Calculated properties

formula	space group	case	theory	m_e* [m0]	observed
ordered MgSn0.75Ge0.25As2	P1	+2% uniaxial strain along [001], other dimensions held	PBEsol	0.06	-
MgCdC2N4	R-3m	on the lattice of MgZnC2N4	r2SCAN	0.91	-
36H-silicon carbide	P3m1	+4.5% shear strain between [0001] and [11-20]	GFN1-xTB (tight binding)	0.75	unstrained SiC (6H, P63mc): electron mass = 0.69 m_e
BaHfO8V2	P-3m1	-	r2SCAN	1.21	-
AsBiN2Sr6	Fm-3m	-	r2SCAN	0.25	-
AgB2LiS4	I-4	+3.38% shear strain between [110] and [001]	PBEsol	0.45	-
BaGa2In2O7	R32	-	HSE06	0.46	-
Cd2InLiSe4	I-42m	+1.5% biaxial strain in the (001) plane	r2SCAN	0.17	-